{"compound": "monoclinic AlB5N6", "space_group": "#5", "system": "(1 0 0) surface, 7.9 Å slab", "method": "TASK", "E_vac − E_VBM [eV]": 6.96}
{"compound": "orthorhombic Pb4SnSe2Te3", "space_group": "#44", "system": "(0 1 0) surface, 9.5 Å slab", "method": "r2SCAN", "E_vac − E_VBM [eV]": 4.57}
{"compound": "tetragonal AgCuAl2Te4", "space_group": "#121", "system": "(1 0 0) surface, 6.1 Å slab", "method": "r2SCAN", "E_vac − E_VBM [eV]": 5.26}
{"compound": "trigonal GeTe", "space_group": "#156", "system": "atomically thin sheet, 1L", "method": "MS0", "E_vac − E_VBM [eV]": 5.42}